{"compound": "monoclinic BaBiCoO4", "space_group": "P2_1/c, monoclinic", "method": "r2SCAN+U", "magnetic moment [μB per atom]": 0.0}
{"compound": "Pd4S", "space_group": "Cmcm", "method": "r2SCAN", "magnetic moment [μB per atom]": 0.0}
{"compound": "monoclinic Li5SiN3", "space_group": "C2/m, monoclinic", "method": "r2SCAN", "magnetic moment [μB per atom]": 0.0}
{"compound": "trigonal LiSiS", "space_group": "P-3m1, trigonal", "method": "r2SCAN", "magnetic moment [μB per atom]": 0.0}
{"compound": "orthorhombic AlOBr (aluminum oxide bromide)", "space_group": "Pmmn, orthorhombic", "method": "r2SCAN+D4", "magnetic moment [μB per atom]": 0.0}
{"compound": "monoclinic La2C2Te", "space_group": "C2/m, monoclinic", "method": "r2SCAN", "magnetic moment [μB per atom]": 0.0}
{"compound": "fluorite-type ScH2", "space_group": "Fm-3m", "method": "r2SCAN+rVV10", "magnetic moment [μB per atom]": 0.0}
{"compound": "monoclinic Nd4N2Se3", "space_group": "C2/m, monoclinic", "method": "r2SCAN", "remark": "4f moments left out", "magnetic moment [μB per atom]": 0.0}
{"compound": "monoclinic BiBr3 (bismuth(III) bromide)", "space_group": "C2/m, monoclinic", "method": "r2SCAN+rVV10", "magnetic moment [μB per atom]": 0.0}
{"compound": "Na3SiS3F", "space_group": "R3m", "method": "r2SCAN", "magnetic moment [μB per atom]": 0.0}
{"compound": "rhombohedral CsPd3Bi2", "space_group": "R-3m, rhombohedral", "method": "r2SCAN+rVV10", "magnetic moment [μB per atom]": 0.0}
{"compound": "trigonal LiThCu2P2", "space_group": "P-3m1, trigonal", "method": "r2SCAN", "magnetic moment [μB per atom]": 0.0}